C14 Cr2Ti(10-10) (P63/mmc) (4.2 Å film) was studied in r2SCAN, where its average DOS within approximately ±0.2 eV of the Fermi level equals 1.321 states/eV per atom.